optB88-vdW//rev-vdW-DF2 run on elementary step N₂H₄(ad) → NH₂NH(ad) + H(ad) on acac-modified Ir(111) (ligand density 3.1 nm⁻²), 1.61 nm² cell, acac: acetylacetonate (remark: the same calculation in rev-vdW-DF2 missed its lab check on clean surfaces' barriers; the layer rearranges into a higher form than its reference, and a lower one may exist; the layer has a lower arrangement that the search missed; the barrier may be too high, as the path starts above the reactants' lowest state; the search may have missed a lower arrangement of the layer) finished: activation barrier relative to the adsorbed reactant = 1.02 eV
RPBE//rev-vdW-DF2 run on reaction Rh(C2H4)2(Cp)* → Rh(C2H4)2* + (Cp)* on Rh(111) precovered with 7.6 CO per nm², 1.57 nm² cell (remark: DFT didn't follow the whole path; the reactant is unbound in this method, so this means little) finished: activation barrier relative to the adsorbed reactant = 0.58 eV
optB88-vdW//rev-vdW-DF2 run on the reaction Ru(tmm)(CO)3* → Ru(tmm)(CO)2* + CO* on Ru(0001) precovered with 7.5 CO per nm², 1.59 nm² cell, tmm: trimethylenemethane (remark: the same calculation in rev-vdW-DF2 missed its lab check on clean surfaces' barriers; an earlier saddle may be higher) finished: activation barrier relative to the adsorbed reactant = 0.10 eV, transition-state energy referenced to the vapor-phase reactant = -2.23 eV
rev-vdW-DF2 run on surface reaction MoOCl₃_ads → MoOCl₂_ads + Cl_ads on Mo(110) with 8.0 × 10¹⁴ cm⁻² of preadsorbed Cl, 1.12 nm² cell (remark: this method missed its lab check on clean surfaces' barriers; the layer rearranges into a higher form than its reference, and a lower one may exist; the barrier may be too high, as the path starts above the reactants' lowest state) finished: activation barrier relative to the adsorbed reactant = 0.93 eV